Computed values

According to HSE12s, the (110) surface of Sc4Ni2GaGe4 [C2/m] (7.6 Å film) (remark: doubtful: it includes the strain energy of another functional's geometry) has a surface formation energy of 1.82 J m-2.
At the WC level, Sb incorporated on the Be sublattice (SbBe) in B3 BeS (1 in 16) shows a M_tot per cell of 0.998 Bohr magnetons and a maximum local spin moment of 0.208 Bohr magnetons.
According to DFT-r2SCAN, Ag2Cu7 [I4/mmm] has a lattice parameter along the a axis of 2.755 angstrom, a lattice parameter c of 30.31 angstrom, a crystallographic density Dx of 9.538 g/cm³, a mean nearest-neighbour (NN) spacing of 2.529 angstrom and a minimum atomic pair distance r_min of 2.476 angstrom.
At the DFT-r2SCAN level, the (10-10) surface of Ta2RuFe3 [P63/mmc] (4.1 Å film) shows a mean nearest-neighbour (NN) spacing of 2.507 angstrom, a film thickness measured between the outermost atomic centers of 2.984 angstrom and a minimum atomic pair distance r_min of 2.334 angstrom.
At the DFT-PBEsol level, a neutral missing S atom (VS) in In2Ga2S3Se3 [R3] (40-atom cell) shows a calculated energy separation between the highest filled and lowest empty states of 0.084 eV.
At the DFT-PBEsol level, InHBr(001) [C2/m] (17.9 Å film) shows a surface formation energy of 0.10 J m-2.
According to DFT-HSE06, Na4InBr5 [I4/m] has a volume of 29.4 Å^3/atom.
According to DFT-PBEsol, a neutral missing P atom (VP) (site 2 of 2) in RhAsP [P1] (36-atom cell, from the pure elements) has a ΔEf of 3.19 eV.
According to DFT-r2SCAN, the (10-10) surface of MgPt2Ga [P63/mmc] (11.0 Å film) has a surface formation energy of 1.66 J m-2.
According to AM05, a neutral missing Ca atom (VCa) in CaIn5O8 [F-43m] (56-atom cell, from the pure elements) (remark: doubtful: it includes the strain energy of another functional's geometry) has a ΔEf of 4.60 eV.
According to DFT-PBEsol, CsAgF3 [I4/mcm] has a lattice parameter along the a axis of 6.295 angstrom, a lattice parameter c of 8.695 angstrom, a crystallographic density Dx of 5.739 g/cm³, a mean nearest-neighbour (NN) spacing of 2.316 angstrom and an average nearest-neighbor distance around Cs (CN = 12) of 3.125 angstrom. In experiments on it, a = 6.489, c = 8.52 Å (tetragonal distorted perovskite).
According to DFT-PBEsol, PbTe2(001) [Pa-3] (11.4 Å film) has an ionization energy of 4.21 eV.
According to GW (G₀W₀@r2SCAN), a neutral missing Cr atom (VCr) in K2SrCr2O8 [R-3m] (26-atom cell) (remark: doubtful: the cell's symmetry or starting geometry may have kept it from a lower structure) has a calculated width of the largest electronic gap close to EF of 4.426 eV and a calculated energy separation between the highest filled and lowest empty states of 4.426 eV.
At the HSEsol level, In3Al3N2As4 [P3m1] shows a density of states within about 0.4 eV of the Fermi energy of 0.043 states/eV per atom.
At the DFT-PBEsol level, Sr2ScSbO6(010) [P21/c] (5.7 Å film) shows an ionization energy of 5.03 eV.
At the BLYP level, Mo4GaS8 [F-43m] (remark: doubtful: the cells may differ in a second way, such as a distortion that only some of them made, so their differences needn't come from the stated change) shows a density of states within about 0.4 eV of the Fermi energy of 0.531 states/eV per atom.